Calculated properties

According to RPBE//rev-vdW-DF2, loss of a C atom from CC(C)O* to the Mo(110) surface, leaving CCO* + C* has a forward barrier Ea,fwd, referenced to the adsorbed reactant of 0.42 eV. At the optB88-vdW//rev-vdW-DF2 level, the reaction Ru(EtCp)2* + O* → Ru(EtCp)* + cyclo[C(CH2CH3)(O)CHCHCHCH]* on Ru(10-15) (remark: the same calculation in rev-vdW-DF2 missed its lab check; a much lower path may exist; only an estimate, as no saddle converged) shows an activation energy Ea (reference: reactants adsorbed separately) of 1.31 eV.